DFT results

Q: What does HSEsol give for In5NP2As2 in R3m (at 4 GPa)?
A: The theoretical energy band gap is 0.0 eV.

Task: estimate the r²SCAN result for InGa2Al2As5 in Imm2 (on the lattice of InGa2Al2P5).
Answer: theoretical minimum direct band gap 1.429 eV